Computed values

According to r2SCAN+D3(BJ), La₄SiGeBr₄ in P2/m, monoclinic (strained +1.2% in shear between [100] and [010]) (remark: doubtful) has a hole conductivity effective mass (directional harmonic mean) of 0.936 mₑ.

At the HISS level, C₄H₄N₈ in P2₁/c, monoclinic (under 2 GPa) (remark: doubtful) shows a hole conductivity effective mass (directional harmonic mean) of 3.459 mₑ.

At the r²SCAN level, Mg₂CdZn₂S₅ in I4̄m2, tetragonal shows a hole conductivity effective mass (directional harmonic mean) of 0.590 mₑ.

According to r²SCAN, Rb2Ag2ZrSe4 in C222 (at 1 GPa) (remark: doubtful) has a hole conductivity effective mass (directional harmonic mean) of 0.996 mₑ.

At the SCAN+rVV10 level, Tl₂NbO₃F in I4mm, tetragonal shows a hole conductivity effective mass (directional harmonic mean) of 1.681 mₑ.

According to r2SCAN+D3(BJ), C₄H₄Cl₂HgN₂O in P2₁/c, monoclinic (under 6 GPa) has a hole conductivity effective mass (directional harmonic mean) of 3.476 mₑ.

At the rMS-RPBEl level, MgAg₂ZrSe₄ in I4̄, tetragonal (+1.2% equibiaxial strain in (001)) shows a hole conductivity effective mass (directional harmonic mean) of 1.130 mₑ.

At the r2SCAN+D3(BJ) level, Ga7AlSe5S3 in P3m1 shows a hole conductivity effective mass (directional harmonic mean) of 0.422 mₑ.

At the PBEsol+D3(BJ) level, TeAsI in P2₁/m, monoclinic (+1.2% equibiaxial strain in (100)) shows a hole conductivity effective mass (directional harmonic mean) of 0.733 mₑ.

At the rVV10 level, C₄H₅N₃S in P1̄, triclinic (remark: doubtful) shows a hole conductivity effective mass (directional harmonic mean) of 4.196 mₑ.

According to GGA-PBEsol, Cs3AsS4 in I-43m has a hole conductivity effective mass (directional harmonic mean) of 2.557 mₑ.

According to GGA-PBEsol, CaCdNb4O12 in C2/m (-1.5% uniaxial strain along [010], other dimensions held) (remark: doubtful) has a hole conductivity effective mass (directional harmonic mean) of 1.230 mₑ.

According to optB86b-vdW, Na₂TlNbO₄ in I4̄2m, tetragonal (+2% equibiaxial strain in (110)) has a hole conductivity effective mass (directional harmonic mean) of 3.046 mₑ.

At the GLLB-SC level, C₆H₁₄F₂N₂O₁₀Sn₂ in P1̄, triclinic (under 2 GPa) (remark: doubtful) shows a hole conductivity effective mass (directional harmonic mean) of 2.381 mₑ.

According to r²SCAN, Ag2TiSSe2 in Cmc21 has a hole conductivity effective mass (directional harmonic mean) of 0.571 mₑ.

According to HSE06+D3, Ti₂PdS₆ in P1̄, triclinic (remark: doubtful) has a hole conductivity effective mass (directional harmonic mean) of 1.022 mₑ.